compound & case & theory & average distance from cerium to the coordinated carboxyl oxygen [Å] & mean Ce–O(H2O) bond length [Å] & no. of H-bonds donated to outer H₂O & number of hydrogen bonds donated to the solute by outer-shell water molecules \\
\hline
aqueous [Ce(C2O4)3(H2O)2]³⁻ & dodecahedral, doublet, ligand bound by 6 carboxyl O; ligand, in any protonation state: oxalate & B3LYP-D4/C-PCM with 12 explicit outer waters & 2.510 & 2.620 & 4 & 12 \\